Computed values

Ni1 P2 Ru1 Sc1 (space group I-4m2, No. 119)
functional: r2SCAN
resistivity times mean free path along worst axis: 24.2 ×10⁻¹⁶ Ω m²
spin polarisation of current: -2 %

Ag2 Mg1 S4 Te1 (space group Imma, No. 74)
functional: r2SCAN
resistivity times mean free path along worst axis: 228 ×10⁻¹⁶ Ω m²

Mg9 Sc2 Y1 (space group R-3m, No. 166)
functional: r2SCAN
resistivity times mean free path along worst axis: 15.4 ×10⁻¹⁶ Ω m²
spin polarisation of current: -7 %

Te1 Y2 Zn2 (space group R-3m, No. 166)
functional: r2SCAN
resistivity times mean free path along worst axis: 29.1 ×10⁻¹⁶ Ω m²

Y6CO3N2 (space group C2/m)
functional: r2SCAN
resistivity times mean free path along worst axis: 18.6 ×10⁻¹⁶ Ω m²

Ir2 Zn1 Zr1 (space group P4/mmm, No. 123)
functional: r2SCAN
resistivity times mean free path along worst axis: 154 ×10⁻¹⁶ Ω m²

Ir1 O8 Rb3 Sr3 (space group R-3m, No. 166)
functional: r2SCAN
resistivity times mean free path along worst axis: 87.4 ×10⁻¹⁶ Ω m²
spin polarisation of current: 100 %

Au5 La4 Pd3 (space group Pm, No. 6)
functional: r2SCAN
resistivity times mean free path along worst axis: 26.1 ×10⁻¹⁶ Ω m²